{"formula": "BaSrMgMoO6", "sg": "F-43m, cubic", "case": "20 GPa", "xc": "AM05", "lowest optical phonon at the zone centre (negative if imaginary) [cm⁻¹]": -61.43, "mean electronic relative permittivity": 5.023, "long-wavelength refractive index (mean over directions)": 2.241, "birefringence (extraordinary less ordinary index)": 0.000}
{"formula": "Be2PN3", "sg": "Cmc2_1, orthorhombic", "case": "under uniaxial strain of +1.5% in the [001] direction, other dimensions fixed", "xc": "r2SCAN", "lowest optical phonon at the zone centre (negative if imaginary) [cm⁻¹]": 329.7, "mean electronic relative permittivity": 4.364, "long-wavelength refractive index (mean over directions)": 2.089}